First-principles data

formula  case  method  remark  result
gaseous SnCl3(hfac)  name: trichloro(hexafluoroacetylacetonato)tin  G0W0@ωB97X-D3(BJ)//ωB97X-D3(BJ)  not checked against measurements  binding energy of occupied level 14 counted down from the HOMO, degenerate levels counted once 16.5 eV; binding energy of occupied level 15 counted down from the HOMO, degenerate levels counted once 16.6 eV; binding energy of occupied level 16 counted down from the HOMO, degenerate levels counted once 17.0 eV; binding energy of occupied level 17 counted down from the HOMO, degenerate levels counted once 17.4 eV; binding energy of occupied level 18 counted down from the HOMO, degenerate levels counted once 17.6 eV; binding energy of occupied level 19 counted down from the HOMO, degenerate levels counted once 17.9 eV
gaseous [AlMe2Cl]2  name: chlorodimethylaluminium dimer  G0W0@ωB97X-D3(BJ)//ωB97X-D3(BJ)  not checked against measurements  binding energy of occupied level 14 counted down from the HOMO, degenerate levels counted once 25.8 eV
gaseous SbCl3(OH2)  name: aquatrichloroantimony  G0W0@ωB97X-D3(BJ)//ωB97X-D3(BJ)  not checked against measurements  binding energy of occupied level 14 counted down from the HOMO, degenerate levels counted once 25.8 eV; binding energy of occupied level 15 counted down from the HOMO, degenerate levels counted once 33.3 eV
gaseous GaMe3(NHMe2)  name: (dimethylamine)trimethylgallium  G0W0@ωB97X-D3(BJ)//ωB97X-D3(BJ)  not checked against measurements  binding energy of occupied level 14 counted down from the HOMO, degenerate levels counted once 24.0 eV; binding energy of occupied level 15 counted down from the HOMO, degenerate levels counted once 24.1 eV; binding energy of occupied level 16 counted down from the HOMO, degenerate levels counted once 29.5 eV
gaseous ZnH(hmds)  name: (bis(trimethylsilyl)amido)hydridozinc  G0W0@ωB97X-D3(BJ)//ωB97X-D3(BJ)  not checked against measurements  binding energy of occupied level 14 counted down from the HOMO, degenerate levels counted once 15.0 eV; binding energy of occupied level 15 counted down from the HOMO, degenerate levels counted once 16.0 eV; binding energy of occupied level 16 counted down from the HOMO, degenerate levels counted once 17.1 eV; binding energy of occupied level 17 counted down from the HOMO, degenerate levels counted once 17.2 eV; binding energy of occupied level 18 counted down from the HOMO, degenerate levels counted once 17.2 eV; binding energy of occupied level 19 counted down from the HOMO, degenerate levels counted once 21.9 eV
gaseous ZnMe(NEtMe)  name: (ethylmethylamido)(methyl)zinc  G0W0@ωB97X-D3(BJ)//ωB97X-D3(BJ)  not checked against measurements  binding energy of occupied level 14 counted down from the HOMO, degenerate levels counted once 16.6 eV; binding energy of occupied level 15 counted down from the HOMO, degenerate levels counted once 19.4 eV; binding energy of occupied level 16 counted down from the HOMO, degenerate levels counted once 21.2 eV; binding energy of occupied level 17 counted down from the HOMO, degenerate levels counted once 21.8 eV; binding energy of occupied level 18 counted down from the HOMO, degenerate levels counted once 23.9 eV; binding energy of occupied level 19 counted down from the HOMO, degenerate levels counted once 27.0 eV
gaseous ZnCl2(SMe2)  name: dichloro(dimethyl sulfide)zinc  G0W0@ωB97X-D3(BJ)//ωB97X-D3(BJ)  not checked against measurements  binding energy of occupied level 14 counted down from the HOMO, degenerate levels counted once 23.7 eV; binding energy of occupied level 15 counted down from the HOMO, degenerate levels counted once 23.9 eV; binding energy of occupied level 16 counted down from the HOMO, degenerate levels counted once 24.1 eV; binding energy of occupied level 17 counted down from the HOMO, degenerate levels counted once 26.5 eV
gaseous Sn(tBu)(NMe2)3  name: (tert-butyl)tris(dimethylamido)tin  G0W0@ωB97X-D3(BJ)//ωB97X-D3(BJ)  not checked against measurements  binding energy of occupied level 14 counted down from the HOMO, degenerate levels counted once 15.7 eV; binding energy of occupied level 15 counted down from the HOMO, degenerate levels counted once 16.9 eV; binding energy of occupied level 16 counted down from the HOMO, degenerate levels counted once 18.2 eV; binding energy of occupied level 17 counted down from the HOMO, degenerate levels counted once 19.6 eV; binding energy of occupied level 18 counted down from the HOMO, degenerate levels counted once 20.1 eV; binding energy of occupied level 19 counted down from the HOMO, degenerate levels counted once 22.5 eV